DFT results

rev-vdW-DF2 run on monolayer GaS on a polar monolayer of α-In2Se3-type Ga2Te3, 2×2 on √3×√3 cells, rotated by 30°, the polar layer strained to fit, the polar layer's dipole away from GaS, which lies on its sixfold side (remark: not checked against measurements) finished: electrostatic potential difference (top vacuum minus bottom vacuum) = -0.666 V
rev-vdW-DF2 run on monolayer H-MoTe2 on a polar monolayer of α-In2Se3, 2×2 on √3×√3 cells, rotated by 30°, the polar layer strained to fit, the polar layer's dipole towards H-MoTe2, which lies on its fourfold side (remark: not checked against measurements) finished: electrostatic potential difference (top vacuum minus bottom vacuum) = 1.237 V